Computed values

At the r2SCAN+rVV10 level, NaMn4AsTe3 (space group #99) shows a density of 4.57 g/cm³, an energy above competing phases of 44 meV/atom and a cohesive energy of 3.42 eV/atom.

Measurements on Cu2CdSiS4 (Pmn21) find a density of 4.27 g/cm³ (orthorhombic, X-ray density). According to PBE, Cu2CdSiS4 (space group Pmn21) has a density of 4.19 g/cm³, an energy above competing phases of -11 meV/atom and a cohesive energy of 3.59 eV/atom.

According to r2SCAN, FrBiF6 (space group #225) has a density of 3.50 g/cm³ and an energy above competing phases of 37 meV/atom.

At the r2SCAN level, Rb2ZrF6 (space group P-3m1) shows a density of 4.03 g/cm³, an energy above competing phases of -12 meV/atom and a cohesive energy of 5.04 eV/atom.

At the r2SCAN+U level, SrNi2F6 (space group #121) shows a density of 4.37 g/cm³ and an energy above competing phases of 57 meV/atom.

According to r2SCAN, Ho6RuAu2 (space group #189) has a density of 11.00 g/cm³, an energy above competing phases of 41 meV/atom and a states at Fermi level of 1.05 per eV per atom.

According to r2SCAN, Re4Os5Pd (space group #38) (no spin) has a density of 20.98 g/cm³, a cohesive energy of 7.54 eV/atom and a states at Fermi level of 0.526 per eV per atom.

According to r2SCAN, Zr5Pt3Be (space group #193) has a density of 10.46 g/cm³, an energy above competing phases of 108 meV/atom, a cohesive energy of 6.23 eV/atom and a states at Fermi level of 0.84 per eV per atom.

In the lab, NaAuF4 (I4/mcm) shows a density of 5.88 g/cm³ (KBrF4 type, powder, X-ray density). According to r2SCAN, NaAuF4 (space group #140) has a density of 5.98 g/cm³, an energy above competing phases of -98 meV/atom and a cohesive energy of 3.25 eV/atom.

Experiment gives K2SO4 (Pnma) a density of 2.66 g/cm³ (arcanite). According to r2SCAN, β-K2SO4 has a density of 2.69 g/cm³, an energy above competing phases of -201 meV/atom and a cohesive energy of 4.34 eV/atom.

According to r2SCAN+U+rVV10, Na2AgFeCl6 (space group #14) has a density of 3.24 g/cm³ and an energy above competing phases of 0 meV/atom.

At the r2SCAN level, KPtAu (space group #74) shows a density of 11.48 g/cm³, a cohesive energy of 3.63 eV/atom and a states at Fermi level of 0.33 per eV per atom.

According to PBE, Tl2Ta4O11 (space group #155) (no spin) has a density of 9.81 g/cm³ and a cohesive energy of 6.63 eV/atom.

At the r2SCAN level, Li2Ca2BN3 (space group #194) shows a density of 2.14 g/cm³, an energy above competing phases of 84 meV/atom and a cohesive energy of 4.46 eV/atom.

At the r2SCAN level, BaIrF6 (space group #148) shows a density of 6.43 g/cm³, an energy above competing phases of -118 meV/atom and a cohesive energy of 4.53 eV/atom.

According to r2SCAN, Pt7In (space group #225) has a density of 19.54 g/cm³, an energy above competing phases of 1 meV/atom, a cohesive energy of 5.49 eV/atom and a states at Fermi level of 1.21 per eV per atom.